| compound | space group | case | functional | result | experiment |
|---|---|---|---|---|---|
| AlC | #166 | - | r2SCAN+rVV10 | calculated density 2.86 g/cc; cohesion energy 5.75 eV/atom; density of states at the Fermi level 0.057 per eV per atom | - |
| Sr2ScO3 | I4mm | - | DFT-r2SCAN | calculated density 4.18 g/cc; energy above the lowest-energy combination of other phases 69 meV atom⁻¹; cohesion energy 5.74 eV/atom; density of states at the Fermi level 0.05 per eV per atom | - |
| titanium dioxide (TiO₂) | #15 | - | SCAN | calculated density 2.77 g/cc | TiO2 (rutile, P42/mnm): density 4.24 g/cm³ |
| Sr₅O₃ | #147 | - | DFT-r2SCAN | calculated density 3.83 g/cc; energy above the lowest-energy combination of other phases 50 meV atom⁻¹; cohesion energy 4.37 eV/atom; density of states at the Fermi level 0.23 per eV per atom | - |
| BaScCo3 | C2/m | - | DFT-r2SCAN | calculated density 4.86 g/cc; energy above the lowest-energy combination of other phases 53 meV atom⁻¹; cohesion energy 4.16 eV/atom; density of states at the Fermi level 0.58 per eV per atom | - |
| LaMg2GaO5 | Cmcm | - | DFT-r2SCAN | calculated density 5.39 g/cc; energy above the lowest-energy combination of other phases 146 meV atom⁻¹; cohesion energy 5.53 eV/atom | - |
| SrInAlO₄ | #15 | - | DFT-r2SCAN | calculated density 4.85 g/cc; energy above the lowest-energy combination of other phases 31 meV atom⁻¹; cohesion energy 5.49 eV/atom | - |
| W₇Sb₈ | #53 | spin-unpolarized | r2SCAN+rVV10 | calculated density 10.73 g/cc; cohesion energy 5.30 eV/atom; density of states at the Fermi level 0.40 per eV per atom | - |
| W₂Al₄Si | #12 | - | DFT-r2SCAN | calculated density 8.23 g/cc; cohesion energy 5.16 eV/atom; density of states at the Fermi level 0.039 per eV per atom | - |
| RuCu | #12 | - | DFT-r2SCAN | calculated density 10.93 g/cc; energy above the lowest-energy combination of other phases 30 meV atom⁻¹; cohesion energy 5.07 eV/atom; density of states at the Fermi level 0.56 per eV per atom | - |
| AuGaZrO₄ | #2 | - | DFT-r2SCAN | calculated density 7.78 g/cc; energy above the lowest-energy combination of other phases 95 meV atom⁻¹; cohesion energy 5.60 eV/atom | - |
| B20 cobalt monosilicide | #198 | - | DFT-r2SCAN | calculated density 6.86 g/cc; energy above the lowest-energy combination of other phases -104 meV atom⁻¹; cohesion energy 5.18 eV/atom; density of states at the Fermi level 0.14 per eV per atom | density 6.65 g/cm³ (cubic) |
| CaNiN2 | Pm | - | DFT-r2SCAN | calculated density 3.54 g/cc; energy above the lowest-energy combination of other phases 141 meV atom⁻¹; cohesion energy 4.51 eV/atom; density of states at the Fermi level 0.25 per eV per atom | - |
| SrRu₂Te₅ | #15 | - | DFT-r2SCAN | calculated density 7.00 g/cc; energy above the lowest-energy combination of other phases 126 meV atom⁻¹; cohesion energy 3.90 eV/atom | - |
| CrBi₃As | #15 | - | r2SCAN+rVV10 | calculated density 8.72 g/cc; energy above the lowest-energy combination of other phases 74 meV atom⁻¹; cohesion energy 2.98 eV/atom; density of states at the Fermi level 0.25 per eV per atom | - |
| AgZnBSe3 | Pna21 | - | r2SCAN+rVV10 | calculated density 5.78 g/cc; energy above the lowest-energy combination of other phases 43 meV atom⁻¹; cohesion energy 3.56 eV/atom | - |